Calculations on BaInSb (space group Pnma) with PET-OMAD-S (machine-learned potential) yield a G_VRH of 17.04 GPa, a Young's modulus E in the Hill approximation of 43.36 GPa, a ν_VRH of 0.273, a polycrystalline longitudinal sound velocity of 3.051 km/s, a shear sound speed (polycrystalline) of 1.706 km/s and a Debye temperature (elastic) of 172.3 K.

Calculations on the (10-10) surface of MgZrSb2 (space group P-3m1) (10.6 Å film) with MS-B86bl yield a work function Φ of 4.6 eV.